Crystal, Symmetry, Case, Method, Remark, Result
amorphous In-Ga-Zn oxide (In:Ga:Zn = 2:1:3), -, "O atom (bonded to 1 In, 1 Ga and 1 Zn at 1.82 to 2.12 Å), defect-free, quenched sample 7", r²SCAN with semicore states, such values missed their lab check; a learned potential made the glass, C_Q (e²qQ/h) of ¹⁷O 5.43 MHz
low quartz (SiO2), -, "substitutional C on the Si site neighboring an interstitial H atom (C_Si–H_i), total magnetization (μB): 1 for q = 0, 0 for q = -1, metastable minimum for q = -1", DD-r²SCAN, it has rearranged away from the named sites; one charge is never the lowest (negative U), configuration coordinate displacement ΔQ for the 0/-1 transition 2.66 amu^½ Å; maximum atomic displacement between charge states 0 and -1 0.47 angstrom
bare m-ZrO2(-111) surface, -, "ordered monolayer of the thiol C6HF5S (R-SH → RS* + H*, R = pentafluorophenyl, H* on a surface anion), molecular coverage 2.25 nm⁻², 1 per periodic cell", BEEF-vdW on rev-vdW-DF2 geometries, not checked against measurements, SAM formation energy per molecule vs the unfunctionalized surface and gas-phase precursor (negative if exothermic) -1.50 eV
wurtzite AlN, -, "substitutional Hf on the Al site neighboring substitutional Sc on the Al site (Hf_Al–Sc_Al), charge -1, spin 1, about Cs symmetry, nucleus: N with 2 Al at 1.80 Å, 1 Hf at 2.05 Å and 1 Sc at 2.15 Å, 2.05 Å from the atom with the most spin", r²SCAN on HSE06 geometries, -, e²Qq/h (¹⁴N) -0.69 MHz; site spin magnetisation (Voronoi-cell integration) 0.099 electrons
an O vacancy in amorphous In-W-Zn oxide (In:W:Zn = 3:1:2), -, -, HSE06 (relaxed in HSE06), "a learned potential made the glass; probably too shallow; leaves out levels buried in the valence band; some of its traps are shallow in r2SCAN, and may ionise in a larger cell", "inter-site standard deviation of the occupied defect-state Kohn-Sham eigenvalue, charge 0 0.46 eV"
gaseous Cu(MeCp)2, -, name: bis(methylcyclopentadienyl)copper, ωB97M-V//ωB97X-D3(BJ), not checked against measurements; the double hybrid and the other functionals disagree, anion vertical detachment energy 2.77 eV
Ru2Si, "Pnma, No. 62", "interstitial C atom neighboring a Ru monovacancy (C_i–V_Ru), Ru vacancy at Wyckoff 4c, nearest Si neighbor at 2.45 Å", RPBE, not checked against measurements, "relative formation energy of C (most stable site = 0) under extreme Ru-rich conditions, at which a native defect forms at no energy cost 1.29 eV; relative formation energy of C (most stable site = 0) under extreme Si-rich conditions, at which a native defect forms at no energy cost 0.64 eV; relative formation energy of C (most stable site = 0) at chemical potentials midway between the two limits 0.97 eV"
K atom inserted into amorphous Ti42Si8N50, -, "initial guess: largest voids, structure relaxed, mean across sites", r²SCAN, not checked against measurements; a learned potential made the glass, formation energy in the K-rich limit (bulk K reference) 0.89 eV
"hydroxyl-terminated α-Al2O3(0001), 15.3 bridging OH per nm²", -, "reaction O-AlMeCl* + O3 → O-AlCl(OOOMe)* (oxidant's insertion; following O-H* + AlMe2Cl → O-AlMeCl* + CH4; the grafted Al is bonded to one O and two OH of the surface), cell cross-section 1.37 nm² parallel to the surface", HSE06-D3(BJ)//r²SCAN+rVV10, not checked against measurements; a barrierless path may exist; a higher saddle may lie on the way; one determinant describes ozone poorly; the saddle covers only a later part of the step; the saddle covers only part of the step, activation energy of the reverse reaction 2.30 eV
dimerized Si(100)-(2×1) with one terminal Si-H bond per dimer atom, -, "etch step (*Si)2(*SiH)Si• + Cl2(g) → (*Si)2(*SiH)SiCl + Cl(g) (the dangling bond taking Cl from Cl2), computational cell spanning 1.18 nm² in the surface plane", transition-state theory on RPBE//r²SCAN+rVV10, r2SCAN+rVV10 missed its lab check on barriers; semilocal DFT tends to lower or remove radicals' barriers; without the halogen atom's spin-orbit coupling, log10 of the reaction rate per free site in s⁻¹ from the gas phase at 1 Torr and 25 °C -2.2; log10 of the reaction rate per free site in s⁻¹ from the gas phase at 1 Torr and 250 °C -0.1; log10 of the reaction rate per free site in s⁻¹ from the gas phase at 1 Torr and 600 °C 1.2
amorphous Ga2O3, -, "reaction Ga-O + H2 → Ga-H + H-O of one molecule with one Ga-O bond, at one 1.92 Å bond picked as typical, with the attacked Ga bonded to 5 O, and the leaving O to 3 Ga at angles of 113° and 115° to the bond, at the transition state", r²SCAN+rVV10, a learned potential made the glass; reducing the cations instead may be far more favourable; a higher saddle may lie on the way, attacked-Ga Bader charge 1.90 e; Bader effective charge of the departing O atom -1.27 e; Bader charge on the attacking H atom of the molecule -0.32 e; QTAIM charge of the transferred H atom 0.34 e
Mg substituting for Ru at the Σ3 (111)[1-10] symmetric tilt grain boundary in CsCl-type RuAl, -, 3.24 solute atoms per nm², LAK + Landauer transport, the same calculation in r2SCAN missed its lab check on pure metals' clean boundaries; may not be converged, segregation-induced change in GB specific resistance 0.66 fΩ m²; resistance-area product 2.19 fΩ m²; mean electron reflection probability 75.3 %; conductance per area from the Landauer formula 0.3431 ×10¹⁵ S/m²